Computed values

formula  symmetry  case  theory  computed E_gap [eV]
KNaTlPO₄  No. 82  -  DFT (PBEsol)  3.64
Pb₂CrWO₆  No. 225  -  TASK  0.00
Sn₄Pb  No. 164  constrained to the In₄Pb lattice  PBEsol+D3  0.00
Mn₂FePb₃  No. 65  constrained to the Mn₂FeSn₃ lattice  HSE06 hybrid DFT  0.00